* cadmium chloride (R-3m, no. 166), sheet, 3 layers thick: r2SCAN+D3(BJ) ⟨dNN⟩ 2.643 Å, thickness between the outermost atoms 14.65 Å, average spacing between adjacent layers 5.877 Å
* Cd3S2Te(11-20) slab (P-3m1, no. 164), 6.0 Å thick: DFT (PBE) ⟨dNN⟩ 2.754 Å, film thickness t from the outermost nuclear positions 4.370 Å, shortest interatomic distance 2.686 Å
* rocksalt zinc oxide(110) slab (Fm-3m, no. 225), 7.6 Å thick: DFT (PBEsol) ⟨dNN⟩ 2.061 Å, film thickness t from the outermost nuclear positions 5.922 Å, shortest interatomic distance 2.040 Å
* thallium, (0001) film, thickness of about 14 Å, with substitution of the outermost Tl by Al: DFT (PBE) ⟨dNN⟩ 3.166 Å, thickness between the outermost atoms 10.08 Å, separation between a replacement atom and the closest atom in the rest of the thin film 3.092 Å
* SnTi2Zn(110) slab (Pmmm, no. 47), 7.1 Å thick: DFT (PBEsol) ⟨dNN⟩ 2.756 Å, film thickness t from the outermost nuclear positions 5.400 Å, shortest interatomic distance 2.721 Å
* Sn3ZnO4 (Amm2), sheet, 1 layer: PBE+D3(BJ) ⟨dNN⟩ 2.106 Å, thickness between the outermost atoms 2.406 Å, lattice parameter a 4.056 Å, lattice parameter b 7.329 Å
* NbSSe3W (Cm, no. 8), sheet, 2 layers thick: PBE+D3(BJ) ⟨dNN⟩ 2.491 Å, thickness between the outermost atoms 9.614 Å, average spacing between adjacent layers 6.196 Å
* fluorite-type cobalt disilicide(311) slab, 9.6 Å thick: DFT (PBEsol) ⟨dNN⟩ 2.271 Å, film thickness t from the outermost nuclear positions 8.565 Å, shortest interatomic distance 2.246 Å
* Ge2IN (Pmn21, no. 31), sheet, 2 layers thick: rev-vdW-DF2 ⟨dNN⟩ 2.189 Å, thickness between the outermost atoms 16.53 Å, average spacing between adjacent layers 9.640 Å
* Al2Ru(111) slab (Fm-3m, no. 225), 13.3 Å thick: DFT (LDA) ⟨dNN⟩ 2.449 Å, film thickness t from the outermost nuclear positions 11.13 Å, shortest interatomic distance 2.420 Å
* AsB3Sb2(100) slab (Imm2, no. 44), 3.6 Å thick: DFT (r2SCAN) ⟨dNN⟩ 2.056 Å, film thickness t from the outermost nuclear positions 2.318 Å, shortest interatomic distance 1.967 Å
* iron(II) sulfide (P4/nmm, no. 129), sheet, 2 layers thick: PBE+D3(BJ) (remark: doubtful) ⟨dNN⟩ 2.170 Å, thickness between the outermost atoms 7.413 Å, average spacing between adjacent layers 4.942 Å